DFT results

Formula & Space group & Functional & Remark & Result \\
\hline
NiSi(001) on top of Cu(111), lattice match 3 & - & r2SCAN+rVV10 & - & work of separation 3.07 J/m²; minimum interfacial distance 2.21 angstrom; contact potential difference -0.295 eV \\
Ti2AlN(0001) on top of BPO4(100) & - & r2SCAN+rVV10 & this method failed a lab check: work of separation & work of separation 1.62 J/m² \\
BaO(100) on top of BeS(100) & - & r2SCAN+rVV10 & - & work of separation 1.51 J/m²; minimum interfacial distance 1.48 angstrom; dipole potential step across the interface -1.85 eV \\
BiAlO3(11-20) on top of KBr(110) & - & r2SCAN+rVV10 & - & work of separation 0.569 J/m²; minimum interfacial distance 2.60 angstrom; dipole potential step across the interface 1.24 eV \\
SrBi2Ta2O9(110) on top of SrCN2(11-20) & - & r2SCAN+rVV10 & - & work of separation 0.994 J/m²; minimum interfacial distance 2.17 angstrom; dipole potential step across the interface 1.32 eV \\
TiSi2(010) [Cmcm] on top of As2Te3(201) & - & r2SCAN+rVV10 & this method failed a lab check: work of separation & work of separation 1.55 J/m² \\
Pna21 BeSiN2(010) on P-421m AgYTe2(100) & - & r2SCAN+rVV10 with HSE06 band edges & - & ΔE_v (BeSiN2 relative to AgYTe2) -2.35 eV; ΔE_c (BeSiN2 relative to AgYTe2) 2.72 eV \\
CdS/CdSe interface on InP(001) & - & HSE06 + SOC & - & ΔE_c (CdSe relative to CdS) -0.134 eV; ΔE_v (CdS relative to CdSe) -0.654 eV; calculated band gap of CdS 2.09 eV; calculated band gap of CdSe 1.30 eV \\
ZrO2(100) (polar orthorhombic hafnia structure) with a TiAl(101) overlayer & - & r2SCAN+rVV10 & - & interfacial distance 1.37 angstrom \\
LaTaN3 & P2_1/c, no. 14 & r²SCAN & - & ρ_calc 8.79 g cm⁻³; energy relative to competing phases 59 meV atom⁻¹; cohesive energy 6.62 eV/atom \\
2D heterostructure Mo0.5W0.5S2/PtS2 & - & r2SCAN+rVV10 & - & E_bind 16.1 meV/Å²; interlayer distance 3.40 angstrom; interlayer dipole step -0.0132 eV \\
TaB2(10-11) on top of NiSb2(010) & - & r2SCAN+rVV10 & - & work of separation 1.32 J/m²; minimum interfacial distance 2.29 angstrom; contact potential difference -0.167 eV \\
PaN(110) on top of LaRh(001) & - & r2SCAN+rVV10 & - & work of separation 2.82 J/m²; minimum interfacial distance 2.38 angstrom; contact potential difference -0.255 eV \\
chalcopyrite ZnGeP2 & I-42d & r²SCAN & - & lattice mismatch strain on Si(001) (best symmetry-preserving match) 0.0 %; smallest commensurate supercell area on Si(001) with at most 2% strain 30 Å²; misfit strain ε on Si(001) (optimal simple match with symmetry preserved) 0.05 %; ε_misfit on Si(001) (best simple lattice match) 0.0 % \\
2D heterostructure MoTeSe/PtTe2 & - & HSE06 with r2SCAN's spin-orbit shift & - & calculated band gap of PtTe2 0.646 eV; calculated band gap of MoTeSe 1.59 eV \\
amorphous SiO1.45N0.36 in contact with GaN & - & r2SCAN with hybrid band edges & a learned potential made the glass; this method failed a lab check: barrier for electrons & electron tunneling barrier 3.62 eV \\
Pm-3m CsHgF3(100) on Fd-3m Ge(100) & - & r2SCAN+rVV10 & - & work of separation 1.83 J/m²; minimum interfacial distance 1.77 angstrom; dipole potential step across the interface -0.129 eV \\
trigonal La2O3(0001)/hexagonal Si3N4(0001) heterojunction & - & r2SCAN+rVV10 with HSE06 band edges & - & ΔE_v (La2O3 relative to Si3N4) -2.13 eV; ΔE_c (La2O3 relative to Si3N4) -2.65 eV \\
LaScO3/SrSnO3 on LaScO3(001) & - & a dielectric-dependent hybrid + SOC & this method failed a lab check: barrier for electrons & ΔE_c (SrSnO3 relative to LaScO3) -2.50 eV \\
TlInS2(0001) on top of Si(110), lattice match 4 & - & r2SCAN+rVV10 & - & work of separation 0.825 J/m²; minimum interfacial distance 2.73 angstrom; dipole potential step across the interface -0.966 eV \\
YPt2(100) on top of PtSn(10-10) & - & r2SCAN+rVV10 & - & work of separation 2.76 J/m²; minimum interfacial distance 2.64 angstrom; contact potential difference -0.584 eV \\
cubic GeTe(111) on top of BaCu2Se2(101) & - & r2SCAN+rVV10 & - & work of separation 0.700 J/m²; minimum interfacial distance 2.35 angstrom; dipole potential step across the interface 0.338 eV \\
BaGe6/Si(110) stack & - & r2SCAN with HSE06 band edges & - & Schottky barrier height for electrons 0.705 eV; Schottky barrier height for holes 0.414 eV \\
K2MgH4(001) on top of cubic ZnS(110) & - & r2SCAN+rVV10 & - & work of separation 0.474 J/m²; minimum interfacial distance 1.62 angstrom; dipole potential step across the interface -2.44 eV \\
TiSi2(111) [Fddd] on top of GaAs(110) & - & r2SCAN+rVV10 & this method failed a lab check: work of separation & work of separation 1.02 J/m² \\
WSe2(0001) on top of BaSnO3(100) & - & r2SCAN+rVV10 & - & work of separation 0.531 J/m²; minimum interfacial distance 2.98 angstrom; dipole potential step across the interface -0.574 eV \\
Nb(100) on top of GaSe(0001) [P6_3/mmc], lattice match 2 & - & r2SCAN+rVV10 & this method failed a lab check: work of separation & work of separation 2.09 J/m² \\
CaHBr(001) covered by tetragonal MoO2(001), lattice match 2 & - & r2SCAN+rVV10 with HSE06 band edges & this method failed a lab check: a barrier's change between two metals on one substrate & Schottky barrier height for electrons 1.57 eV; Schottky barrier height for holes 3.58 eV \\
monolayer HfS2 on Pt(111) & - & r2SCAN+rVV10 & the sheet didn't stay whole & work per unit area to rigidly separate the interface 1.62 J/m²; interlayer distance 2.26 angstrom; contact work function 5.85 eV; vacuum level shift on adding the 2D layer -0.385 eV \\
Fm-3m Ir(110) on R-3c LaAlO3(10-14) & - & r2SCAN+rVV10 & - & minimum interfacial distance 1.98 angstrom; dipole potential step across the interface 0.593 eV \\
VIr3(111) on top of BaAgSb(0001) & - & r2SCAN+rVV10 & - & minimum interfacial distance 3.18 angstrom; dipole potential step across the interface 3.72 eV \\
Zn2NCl & Pna2_1, no. 33 & HSE06 with spin-orbit coupling where it matters, at 300 K & - & HSE06 hole DOS mass 3.29 m0 \\